Computed values

gas-phase ion-pair formation e⁻ + LaCl2(NEtMe) → LaCl(NEtMe)⁺ + Cl⁻ + e⁻ / CCSD(T)//ωB97X-D3(BJ) (remark: not checked against measurements) / thermodynamic threshold energy at 0 K: 6.91 eV
freestanding Hf0.5Zr0.5O2 membrane with (101) faces and 8 cation layers, derived from the polar oIII polymorph (Pca2_1), Ps along c, interleaved Hf and Zr atomic layers, double-sided HF adsorption, 1 per side per 37 Å² cell / r2SCAN+rVV10 (remark: not checked against measurements; it may have no barrier to the lower form; only metastable) / ECoN in cation layer 1 (numbered from the positive face of the polarization): 5.8 / ECoN in cation layer 2 (numbered from the positive face of the polarization): 6.3 / ECoN in cation layer 3 (numbered from the positive face of the polarization): 6.6 / ECoN in cation layer 4 (numbered from the positive face of the polarization): 6.5 / ECoN in cation layer 5 (numbered from the positive face of the polarization): 6.3 / ECoN in cation layer 6 (numbered from the positive face of the polarization): 6.5
SiGe (F-43m) with Mn on 6.25% of the Si sites (1.5×10²¹ cm⁻³), ordered alloy, periodic array of neutral dopants, at the undoped r2SCAN lattice, no spin-orbit coupling / DFT-r2SCAN (remark: not checked against measurements; its carriers are neither clearly free nor bound) / ΔE_CBM (doped minus undoped, host cores aligned): 0.109 eV / remaining spectral weight at the bottom of the conduction band: 80 % / Mn contribution to the conduction band minimum: 14 % / energy of the minority-spin conduction band edge relative to the majority-spin edge: -0.174 eV
substitutional Mg on the Al site at the Σ5 (310)[001] symmetric tilt grain boundary in L1₂-ordered Al3Sc, Al substitutional site, 0.9 Å off the boundary plane, 1 solute/1.06 nm² / DFT-r2SCAN (remark: not checked against measurements) / segregation energy relative to a substitutional site in bulk Al3Sc (negative = favorable segregation): -0.29 eV
amorphous In-Zn oxide (In:Zn = 1:3), O atom (bonded to 3 In and 1 Zn; 2.92 Å from the defect) at an O vacancy (charge 0; the missing O was bonded to 4 Zn; nearest metals Zn at 1.2 Å, Zn at 1.5 Å, Zn at 2.6 Å, Zn at 3.0 Å and Zn at 3.0 Å) / DFT-r2SCAN (remark: not checked against measurements; a learned potential made the glass; it may ionize in a larger cell; includes a lasting rearrangement of the glass; with the core hole its sign may differ) / ΔEB(O 1s, initial state) with respect to the pristine-film O average: -0.21 eV / initial-state chemical shift of the O 1s XPS binding energy from the same atom's defect-free value: -0.34 eV
ZnInGaO4 [R3m, no. 160], Mg substituting for Zn, ordered structure, neutral charge state, defect concentration 1×10²⁰ cm⁻³ / HSE06 (partly with r2SCAN force constants) + T-matrix and Boltzmann transport (remark: the same calculation in r2SCAN missed its lab check; the real, disordered material conducts heat much less well) / mean defect scattering rate of 1 THz phonons: 0.041 ns⁻¹ / mean defect scattering rate of 1.5 THz phonons: 0.26 ns⁻¹ / mean defect scattering rate of 2 THz phonons: 0.76 ns⁻¹
dangling bond of Ge3≡Ge• type near the Ge(001)/Al2O3 interface, 0.6 Å into the Ge from interface 2, the lower (001) face of Ge against Al2O3, total charge 0, reaction: Ge• + H2 → Ge-H + H / DFT-r2SCAN (remark: one path at one site in one model; an end point may not be fully relaxed; not checked against measurements) / E(separated products) − E(separated reactants): 1.66 eV
bixbyite In2O3 [Ia-3], Ga on In's site next to N on O's site, charge +2, spin 1/2, on the In site with 6 O at a mean 2.19 Å, about C1 symmetry, nucleus: In with 6 O at 2.13 to 2.34 Å, 3.32 Å from the atom with the most spin / r2SCAN on HSE06 geometries (remark: the isotropic part lacks core polarization) / A_iso(¹¹⁵In): 96.1 MHz / anisotropic ¹¹⁵In hyperfine interaction constant b (A∥ = a + 2b): 7.94 MHz
(2×1)-reconstructed Ge(100) surface with one OH/H pair on every dimer and all OH on the same side of the row, etch step (*Ge)2(*GeH)Ge(OH) + HF(g) + H2O(g) → (*Ge)2GeF(OH) + *GeH2 + H2O(g) (HF breaking the Ge-Ge dimer bond, with H2O as the proton's relay), at the Ge initially bonded to O at 1.80 Å and to Ge at 2.44, 2.45 and 2.51 Å, breaking its 2.51 Å bond, 1.28 nm² cell / r2SCAN+rVV10 / Δμz per cell (TS − initial surface, z pointing out of the surface): 0.38 e Å / charge q on the reacting F at the TS geometry by Hirshfeld partitioning: -0.15 e / charge q on the reacting O at the TS geometry by Hirshfeld partitioning: -0.17 e / change in supercell dipole along the outward surface normal, from the pre-reaction surface to the post-reaction surface free of gaseous products: -0.05 e Å
the reaction TaI5* → TaI4* + I* on Si-terminated TaSi2(10-12) precovered with 6.5 I per nm², 1.53 nm² cell / harmonic transition-state theory on optB88-vdW//rev-vdW-DF2 (remark: the same calculation in rev-vdW-DF2 missed its lab check on clean surfaces' barriers; the surface itself rearranges; an adsorbed state may be short-lived; it may split as it lands; the search may have missed a lower arrangement of the layer; the barrier may be too low, as DFT didn't follow the whole path; may be too fast, as any rise to the separated fragments isn't counted) / log₁₀ of the forward rate constant kf (s⁻¹) at 200 °C: 0.2 / log₁₀ of the forward rate constant kf (s⁻¹) at 300 °C: 2.5 / log₁₀ of the forward rate constant kf (s⁻¹) at 400 °C: 4.0
zincblende Si0.5Ge0.5 [F-43m, no. 216], interstitial O next to interstitial F, an ordered alloy, charge 0, spin 1/2, about Cs symmetry, nucleus: F with 1 Si at 1.69 Å, part of the defect, 4.48 Å from the atom with the most spin / r2SCAN on HSE06 geometries (remark: this charge is never the stable one; sensitive to the k-mesh) / site spin magnetisation (Voronoi-cell integration): 0.010 electrons
ZrSiO4 [I41/amd, no. 141], F substituting for O next to Al substituting for Si, charge -1, spin 1/2, about Cs symmetry, nucleus: O with 1 Si at 1.61 Å and 2 Zr at 2.19 to 2.21 Å, 2.21 Å from the atom with the most spin, mean of 2 alike / r2SCAN on HSE06 geometries (remark: the sign means little, as η is near 1) / eQV_zz/h at the ¹⁷O nucleus: -2.50 MHz